DFT results

1. Cu2 Mn1 Na4 O8 Ti1 [P-1, no. 2]: r2SCAN+U volume per atom 10 Å³/atom
2. Ag2 Cu1 Zn3 [P4/mmm, no. 123]: r2SCAN D_calc 9.06 g/cm^3, energy relative to competing phases 26 meV/atom, E_coh 2.39 eV atom⁻¹, density of states at the Fermi level 0.24 per eV per atom
3. Mg3InH2 [P4mm]: r2SCAN shear modulus of elasticity 28.8 GPa, E-modulus 72 GPa
4. O12 Sr4 Ta3 V1 [Im-3m, no. 229]: r2SCAN D_calc 7.32 g/cm^3, energy relative to competing phases 33 meV/atom, E_coh 6.68 eV atom⁻¹, density of states at the Fermi level 0.12 per eV per atom
5. Mn1 O4 Pt1 [P21212, no. 18]: r2SCAN+U maximum on-site magnetic moment 2.61 Bohr magnetons, Js 0.00 T, FM stabilisation energy against the most favourable competing order -3 meV per magnetic atom
6. Al2 Mg1 P4 Si1 [Pc, no. 7]: r2SCAN high-frequency dielectric constant 7.53, lowest optical phonon frequency ω_opt(Γ) 99 cm-1, highest zone-centre vibrational frequency including the LO shift 514 cm-1, mean infrared-active phonon frequency 412 cm-1
7. Mg1 Na2 Nb4 O8 [P2/m, no. 10]: HSE06 volume per atom 11 Å³/atom
8. Hf1 O6 Sn2 Ti1 [R3m, no. 160]: r2SCAN bulk modulus B0 126 GPa
9. Al1 Ge2 Te1 [P-3m1, no. 164], carriers: both: HSE06 HSE06 minimum same-k energy spacing from the lowest conduction band to the next near the conduction band minimum (up to 5 eV) 0.19 eV, mh* in the lightest direction (HSE06) 0.14 m_0, mh* in the heaviest direction (HSE06) 0.79 m_0, assured m*_DOS,h (HSE06) 0.39 m_0, hole Fermi surface complexity factor (HSE06) 1.4, assured HSE06 complexity factor for holes 1.4
10. wurtzite BeO [P63mc], temperature: 300, grain: 20: r2SCAN+rVV10 lattice thermal conductivity along the most conductive direction at room temperature (BTE, r2SCAN) 393.75 W/mK, isotopically pure average lattice thermal conductivity at room temperature (r2SCAN, BTE) 400.09 W/mK, Γ_4ph/Γ_total of heat-carrying phonons at room temperature (r2SCAN, BTE) 5.0 %, cutoff MFP giving half of the total lattice thermal conductivity at room temperature by the BTE with the r2SCAN meta-GGA 106.3 nm, lattice thermal conductivity along the a axis at room temperature from the Boltzmann transport equation with r2SCAN 393.75 W/mK, κ_lat,b (300 K, BTE, r2SCAN) 393.75 W/mK [observed: thermal conductivity 370 W/(m K) (bromellite, in the basal plane)]
11. Ga2 Hf1 Ir2 Ru1 [P-3m1, no. 164]: Meep, on r2SCAN+rVV10 image contrast of the mask's dense lines 94.9 %, best focus (BF) difference between two pitches on the photomask 5.7 nm
12. In1 Li1 Pb2 [P4/mmm, no. 123]: r2SCAN volume per atom 26 Å³/atom
13. Al1 Be16 Li3 Pd4 [R3m, no. 160]: r2SCAN magnetic moment per atom 0.0 Bohr magnetons per atom
14. Pb1 Se4 [P212121, no. 19], level: amset-hse06, length: 12, thickness: 3, oxide: 0.7, gates: 2, supply: 0.6, off: -8: DEVSIM and ngspice, from AMSET on HSE06's bands single-stage delay time τd in the ring oscillator 5.1 ps, ring oscillator energy per stage per cycle 2.51 fJ
15. TlYTe4 [P4/mcc], (110) surface: r2SCAN+rVV10 ionization energy 5.0 eV
16. B2 C1 Nb2 [P-3m1, no. 164]: r2SCAN with the coupling to phonons electronic heat capacity coefficient γel (r2SCAN functional) 5.60 mJ/(mol K²)